First-principles data

K$_{2}$NaIrH$_{6}$ (potassium sodium iridium hydride) [Fm$\bar{3}$m, #225] by SevenNet-l3i5 (machine-learned potential) -> lowest optical phonon at the zone centre (negative if imaginary) 120.7 cm⁻¹
Cd-Zr-Sc-Bi compound Cd$_{4}$ZrSc$_{3}$Bi$_{4}$ [I$\bar{4}$2m, #121] by r2SCAN meta-GGA -> formation energy -0.38 eV/atom
CaZrIr4Si4 [P4/mmm], Al substituting for Si (site 2 of 2), 1 in 16 by DFT (PBEsol) -> substitution energy 0.70 eV
Mo$_{3}$TaSe$_{7}$Te [P3m1, #156], neutral vacancy on the Mo sublattice (V$_{\mathrm{Mo}}$) (site 3 of 3), 36-atom simulation cell by rVV10 -> density of states within about 0.4 eV of the Fermi level 0.514 states/eV per atom
Ti4CuGaN2 [P-6m2] by r2SCAN meta-GGA -> density of states within about 0.2 eV of the Fermi level 0.508 states/eV per atom
AuKSeS [I4/m, #87] by r2SCAN meta-GGA -> electron effective mass 0.67 m_e
Y-Sc-Rh-Pt compound YScRhPt [P4mm, #99] by r2SCAN+SOC -> volume 18.8 Å³/atom
LaFeAl11 [P-1], neutral Al vacancy (next to 8 Al and 1 Fe), 26-atom cell, from the pure elements by r2SCAN meta-GGA -> formation energy 0.83 eV
NbVO5 [Pmn21] by r2SCAN+D3(BJ) (remark: doubtful: the cell and its end members may not have kept one structure) -> energy of mixing from V2O5 and Nb2O5 in the Pmmn structure 22.30 meV/atom
W-Cr compound WCr$_{2}$, (001) surface slab, ~13 Å thick by DFT (PBEsol) -> calculated band gap 0.00 eV
Sc-Pd-Ga compound ScPdGa$_{4}$ [P2$_{1}$/m, #11], Cd on the Ga site (Cd$_{\mathrm{Ga}}$) (10-fold site), sublattice concentration 1/16 by r2SCAN meta-GGA -> lattice constant a 4.139 Å, lattice constant b 6.629 Å, lattice constant c 7.808 Å, mean distance from the doped site to its 10 nearest neighbours 2.915 Å, change in volume per atom 1.175 %
Hf-Zn compound Hf$_{6}$Zn$_{7}$ [R$\bar{3}$m, #166], (10$\bar{1}$1) slab, 4.4-Å-thick slab by SevenNet-0 (machine-learned potential) -> surface energy 1.54 J/m2